{"formula": "beta-Nb2N", "sg": "P-31m", "xc": "LAK", "V/N [Å³/atom]": 13.9}